Within r2SCAN, the (100) face of Au3Ag2In (Pmmn) (7.2 Å thick layer) (remark: doubtful) is found to have an electronic density of states near the Fermi level (within about 0.2 eV) of 0.287 states/eV per atom. Within r2SCAN+SOC, the (100) face of WMo (P4/nmm) (4.4 Å thick layer) (remark: doubtful) is found to have an electronic density of states near the Fermi level (within about 0.2 eV) of 0.869 states/eV per atom. Within r2SCAN, the (0001) surface of Nb5Mo4 (P-3m1) (8.3 Å film) is found to have an electronic density of states near the Fermi level (within about 0.2 eV) of 0.797 states/eV per atom. The (10-11) face of Pd3S2 (R32) (13.1 Å thick layer) was studied in TM, where its electronic density of states near the Fermi level (within about 0.2 eV) equals 0.431 states/eV per atom. Within vdW-DF-cx, TiTa4W5 (P4/mmm) is found to have an electronic density of states near the Fermi level (within about 0.2 eV) of 0.903 states/eV per atom. Within BEEF-vdW, the (110) face of Ta5Pt (C2/m) (12.7 Å thick layer) is found to have an electronic density of states near the Fermi level (within about 0.2 eV) of 0.774 states/eV per atom. Within PBEsol, a thin film exposing the (110) face of CaLaS2 (~12 Å slab cut parallel to {100} of the cubic parent structure, with Mg occupying the outermost Ca sites) is found to have an electronic density of states near the Fermi level (within about 0.2 eV) of 0.401 states/eV per atom. The (11-20) face of NbTi2C3 (P-3m1) (9.2 Å thick layer) was studied in r2SCAN, where its electronic density of states near the Fermi level (within about 0.2 eV) equals 0.367 states/eV per atom. Within r2SCAN+SOC, the (110) surface of Ba2Au (Fd-3m) (11.6 Å film) is found to have an electronic density of states near the Fermi level (within about 0.2 eV) of 0.771 states/eV per atom. MnCu2Ga (Fm-3m) was studied in r2SCAN, where its electronic density of states near the Fermi level (within about 0.2 eV) equals 0.291 states/eV per atom, its mean magnitude of the group velocity on the Fermi surface equals 8.558 10⁵ m/s, its DOS spin polarization near E_F equals -6.25 % and its maximum site-projected spin moment equals 3.811 μB. The (010) surface of Hf4NbC2N3 (Cm) (6.8 Å film) was studied in PBEsol (remark: doubtful), where its electronic density of states near the Fermi level (within about 0.2 eV) equals 0.308 states/eV per atom. Within LDA, the (0001) face of Ta4Nb3 (R-3m) (6.6 Å thick layer) is found to have an electronic density of states near the Fermi level (within about 0.2 eV) of 1.050 states/eV per atom.